Simulation summary

Crystal, Functional, Remark, Result
Ag2GeS3(100) with a MgAg(110) overlayer, r2SCAN+rVV10 with HSE06 band edges, this method failed a lab check: a barrier's change between two metals on one substrate, electron barrier 0.22 eV; hole barrier 1.40 eV
film of iron germanide on gallium nitride (0001), r2SCAN with HSE06 band edges, this method failed its lab check, electron barrier 1.07 eV; hole barrier 2.09 eV
ML WSSe (S side down) in contact with Pt3Sn(111), r2SCAN+rVV10 with HSE06 band edges, "this method failed a lab check: a barrier's change between two contacts, against spectra", electron barrier 0.819 eV; hole barrier 1.111 eV
film of ScSn2 on AlGaSb2(001), r2SCAN with HSE06 band edges, this method failed its lab check, electron barrier 0.00 eV; hole barrier 0.85 eV
CuZn(110) on ZrO2(111) (baddeleyite structure), r2SCAN+rVV10 with HSE06 band edges, -, electron barrier 1.28 eV
P-6m2 TaN(10-10) on R3m InSe(0001), r2SCAN+rVV10 with HSE06 band edges, this method failed a lab check: a barrier's change between two metals on one substrate, electron barrier 0.89 eV; hole barrier 0.23 eV
AuCu on InGaP2(110), r2SCAN with HSE06 band edges, this method failed its lab check, electron barrier 1.05 eV; hole barrier 0.68 eV
iron(110)/Hf-terminated strontium hafnate (010) (orthorhombic perovskite type) interface, r2SCAN+rVV10 with HSE06 band edges, -, electron barrier 2.21 eV
P21/m TaS3(10-1) on P42/mnm MgF2(110), r2SCAN+rVV10 with HSE06 band edges, this method failed a lab check: a barrier's change between two metals on one substrate, electron barrier 3.07 eV; hole barrier 6.56 eV
ML molybdenum ditelluride in contact with tantalum diselenide, r2SCAN+rVV10 with HSE06 band edges, "this method failed a lab check: a barrier's change between two contacts, against spectra", electron barrier 1.35 eV; hole barrier 0.025 eV
film of scandium on gallium antimonide (110), r2SCAN with HSE06 band edges, this method failed a lab check: a barrier's change between two contacts on one III–V crystal; this method failed a lab check: a barrier's change between two nitrides or other such compounds on Si or Ge, electron barrier 0.29 eV; hole barrier 0.24 eV
film of titanium on Ga2AsP(001), r2SCAN with HSE06 band edges, this method failed a lab check: a barrier's change between two contacts on one III–V crystal; this method failed a lab check: a barrier's change between two nitrides or other such compounds on Si or Ge, electron barrier 0.85 eV; hole barrier 0.96 eV
"film of titanium monosilicide on silicon(100), with Te segregated at the interface", r2SCAN with HSE06 band edges, this method failed its lab check, electron barrier 0.29 eV; hole barrier 0.82 eV
cubic cadmium selenide (110) with a molybdenum disilicide (101) overlayer, r2SCAN+rVV10 with HSE06 band edges, this method failed a lab check: a barrier's change between two metals on one substrate, electron barrier -0.37 eV; hole barrier 1.76 eV
barium trisulfide (001) with a Ti5Si4(001) overlayer, r2SCAN+rVV10 with HSE06 band edges, this method failed a lab check: a barrier's change between two metals on one substrate, electron barrier 0.93 eV; hole barrier 1.52 eV
film of C49-TiSi2 on aluminum phosphide (001), r2SCAN with HSE06 band edges, this method failed a lab check: a barrier's change between two contacts on one III–V crystal; this method failed a lab check: a barrier's change between two nitrides or other such compounds on Si or Ge, electron barrier 0.96 eV; hole barrier 1.30 eV
Au2Pb on ZnTe(110), r2SCAN with HSE06 band edges, this method failed its lab check, electron barrier 1.26 eV; hole barrier 0.70 eV
Y2In on SiGe(110), r2SCAN with HSE06 band edges, this method failed its lab check, electron barrier 0.61 eV; hole barrier 0.43 eV
a-Al0.9Ti0.1O0.94N0.4/gallium antimonide interface, r2SCAN with hybrid band edges, a learned potential made the glass; this method failed its lab check, electron barrier 2.139 eV; hole barrier 2.726 eV
ML WSSe (Se side down) in contact with gold(111), r2SCAN+rVV10 with HSE06 band edges, "this method failed a lab check: a barrier's change between two contacts, against spectra", electron barrier 1.101 eV; hole barrier 0.829 eV
Ba2NF(0001) with a V3Ge(111) overlayer, r2SCAN+rVV10 with HSE06 band edges, this method failed a lab check: a barrier's change between two metals on one substrate, electron barrier 1.08 eV; hole barrier 0.76 eV
"film of vanadium disilicide on silicon(111), with W segregated at the interface", r2SCAN with HSE06 band edges, this method failed its lab check, electron barrier 0.59 eV; hole barrier 0.53 eV
film of ruthenium diboride on 3C-SiC(110), r2SCAN with HSE06 band edges, this method failed its lab check, electron barrier 0.65 eV; hole barrier 1.57 eV
film of Mo3S4 on SiGe(110), r2SCAN with HSE06 band edges, this method failed its lab check, electron barrier 0.55 eV; hole barrier 0.48 eV